First-principles data

According to DFT-PBEsol, Zr randomly substituted for Si in nickel monosilicide [Pnma, no. 62] (3.1 per 100 lattice sites, or 6% of the Si sites) (remark: many defects may have changed form on relaxing) has a root-mean-square displacement of the atoms from their lattice sites of 0.20 Å and a largest principal strain against the perfect crystal at equal volume (in any cell, uncertain by up to 2 points) of 2.0 %. At the rev-vdW-DF2//r2SCAN+rVV10 level, the reaction SiH3Cl(g) → SiH2Cl* + H* (dissociative adsorption) at two top atoms that face each other across a trough (bare Si and bare Si) on otherwise hydrogen-terminated Si(110) surface (1.25 nm² cell) (remark: r2SCAN+rVV10 missed its lab check on barriers) shows an activation barrier (from the adsorbed state) of 0.07 eV, a transition-state energy (relative to the separated reactants) of -0.18 eV, a reverse barrier of 2.23 eV and an overall barrier (largest rise from any state to a later one) of 0.07 eV. At the PBEsol on r2SCAN+rVV10 geometries level, a shorted capacitor of wurtzite Al0.67Sc0.33N (0001) between Pt(111) electrodes (8 cation planes thick, ordered alloy with zigzag chains of the rarer cation, fcc Pt strained to fit the film, single domain, with 1/3 O added for each outermost cation at its top interface, polarized away from the top interface) (remark: not checked against measurements; an interface reacted) shows an out-of-plane electric field in the film (negative if it opposes the polarization) of 3.7 MV/cm. According to RPBE on r2SCAN geometries, Co replacing Al in ScAl [Pm-3m, no. 221] (remark: not checked against measurements) has a solution energy (against bulk Co and bulk Al) of 0.14 eV. According to PBE0-D3(BJ)//ωB97X-D3(BJ), the product complex of the gas-phase reaction MoO2Br2 + Si(OH)3(Si(OH)3) → MoO2(Si(OH)3)Br + SiBr(OH)3 (singlet; second reactant: a molecular model of an oxygen vacancy, which is an Si-Si bond; surface modeled: silica) (remark: not checked against measurements) has an enthalpy at 298 K relative to the separated reactants of -66.6 kJ/mol. According to r2SCAN+rVV10 with HSE06 band edges + a hydrogenic model with r2SCAN's band mass, interstitial B in galena (PbS) [Fm-3m] (remark: a lower state may be missing; spin-orbit coupling matters here, and is left out; this method missed its lab check) has a transition level above valence band (+1/0) of 0.80 eV and a transition level below conduction band (+1/0) of 0.00 eV. At the r2SCAN+rVV10 level, the band of the Hf-Cl stretch of Cl bonded to Hf (mixed with the wag of NH2 bonded to Si; the higher in wavenumber of 2 such; 2 modes per cell) at the reacting site after the step N-H* + HfCl4 → N-HfCl3* + HCl on (10-10) surface of β-Si3N4 bearing 4.5 NH2 and 4.5 NH per square nanometer (1.3 nm² cell) (remark: not checked against measurements; the product may have lower forms; less sure, as it couples to atoms that were held) shows an infrared intensity (per cell, field normal to the surface) of 38 km/mol. At the r2SCAN-D4/SMD//B3LYP-D4 with 12 explicit outer waters level, the aqueous equilibrium [Hf(OH)4(H2O)2] + C4H4O4 + H2O ⇌ [Hf(C4H2O4)(OH)2(H2O)5] (ligand, in any protonation state: maleate) (remark: not checked against measurements, and ωB97M-V/SMD's mean absolute error on binding constants is 2.5 log units) shows a log10 of the equilibrium constant at 25 °C of 8.2. According to LAK on r2SCAN geometries, an O atom (bonded to 4 In; 2.88 Å from the defect) at an O vacancy holding one H (charge -1; as H on metal; the missing O was bonded to 3 In; nearest metals In at 1.9 Å, In at 2.0 Å, In at 2.4 Å, In at 3.0 Å and Ga at 3.5 Å) in amorphous mixed oxide of indium, gallium and zinc in the atomic proportions 3:2:1 (remark: such values missed their lab check; a learned potential made the glass; metals trap two of the electrons, and in HSE06 such forms are almost never as stable as charge +1) has a quadrupole coupling C_Q of ¹⁷O of -2.62 MHz. At the DFT-HSE06 level, the complex formed by W replacing Hf and Ca replacing Hf in m-hafnium oxide (charge -1, spin 1/2, about C1 symmetry, nucleus: O with 1 W at 1.91 Å, 1 Hf at 2.03 Å and 1 Ca at 2.22 Å, 1.91 Å from the atom with the most spin) shows an isotropic ¹⁷O hyperfine coupling a of 1.91 MHz, an axial ¹⁷O hyperfine coupling b (A∥ = a + 2b) of -4.53 MHz, a net spin on the atom (in its Voronoi cell) of 0.025 electrons and a net p spin on the atom (in its PAW sphere) of 0.005 electrons. At the r2SCAN on HSE06 geometries level, Co replacing La in hexagonal lanthanum oxide [P-3m1, no. 164] (charge 0, spin 2, about Cs symmetry, nucleus: La with 7 O at 2.36 to 2.73 Å, 3.96 Å from the atom with the most spin, mean of 2 alike) shows a net spin on the atom (in its Voronoi cell) of 0.007 electrons. At the DFT-HSE06 level, the H interstitial near the interface between HfO2/SiO2 and Si0.5Ge0.5(001) strained to Si (0.6 Å into the amorphous SiO2 from interface 1, the upper (001) face of Si0.5Ge0.5 against SiO2, bonded to 1 Ge + 1 Si at charge +1, bonded to 1 Si at charge -1) (remark: one site in one model; its rebonding leaves an atom further out short of a bond; its depth differs with its charge; this method missed its lab check) shows a transition level above valence band of Si0.5Ge0.5 (+1/0) of 0.28 eV, a transition level below conduction band of Si0.5Ge0.5 (+1/0) of 0.46 eV, a transition level above valence band of amorphous SiO2 (+1/0) of 4.72 eV, a transition level below conduction band of amorphous SiO2 (+1/0) of 2.75 eV, a transition level above valence band of amorphous HfO2 (+1/0) of 3.98 eV and a transition level below conduction band of amorphous HfO2 (+1/0) of 1.57 eV.